1. BaAg2O2 (space group I4_1/amd, no. 141): r2SCAN D_calc 6.90 g cm⁻³, energy above the lowest-energy combination of other phases 17 meV per atom, cohesive energy (E_coh) 3.97 eV per atom